First-principles data

* ordered Ba₀.₅Sr₁.₅MgP₂ (space group Cm, no. 8): r2SCAN volume 27.9 Å³ per atom
* SrYRu₂Ge₂ (space group P4mm, no. 99): r2SCAN phonon-limited resistivity at 300 K 95.5 μΩ cm
* MgYNO (space group P4/mmm, no. 123): r2SCANh computed band gap 2.22 eV
* LaAs₂O₄Br (space group P4/mmm, no. 123): HSE06 volume 15.5 Å³ per atom